Q: What does r2SCAN with half a core hole give for an O atom (of a hydroxyl; neighbours In at 2.18 Å (which has 5 O), In at 2.23 Å (6 O), In at 2.52 Å (6 O); H at 0.970 Å; 0.97 Å from the defect) at interstitial H (charge +1; as a hydroxyl; nearest metals In at 2.6 Å, In at 2.6 Å, In at 2.8 Å, Ga at 3.3 Å and In at 3.3 Å) in InGaZnO4 in the amorphous phase (broadening of 1 eV, energy axis shifted so the ZnO peak matches experiment) (remark: not checked against measurements; a learned potential made the glass)?
A: The peak cross-section of the O K-edge absorption (1st of 4 peaks) is 1.51 Mb, the peak cross-section of the O K-edge absorption (2nd of 4 peaks) is 0.97 Mb, the peak cross-section of the O K-edge absorption (3rd of 4 peaks) is 0.66 Mb and the peak cross-section of the O K-edge absorption (4th of 4 peaks) is 0.59 Mb.